* Si(100)-(2×1) slab fully H-capped at the dimers, one H per dimer atom, etch step (*Si)2(*SiH)SiF + HF(g) + HF(g) → (*Si)(*SiH)SiF2 + *SiH + HF(g) (HF breaking the Si-Si back bond, with a second HF as the proton's relay), surface area of 1.18 nm² per cell: RPBE//r2SCAN+rVV10 (remark: r2SCAN+rVV10 missed its lab check on barriers) activation barrier (from the adsorbed state) 1.64 eV, transition-state energy (relative to the separated reactants) 1.43 eV, reverse barrier (from an intermediate) 1.76 eV
* α-cristobalite SiO2(101) with 4.9 single silanols per nm², etch step (*O)2(*S)SiF + H(g) → (*O)(*S)SiF• + *OH (H• breaking the Si-O back bond, from the O side; S in place of one of the site's O neighbours), 1.63 nm² cell: ωB97M-V//r2SCAN+rVV10 (remark: r2SCAN+rVV10 missed its lab check on barriers; a lower path may exist; semilocal DFT tends to lower or remove radicals' barriers) activation barrier (from the adsorbed state) 1.74 eV, transition-state energy (relative to the separated reactants) 1.77 eV, reverse barrier 0.89 eV, overall barrier (largest rise from any state to a later one) 1.77 eV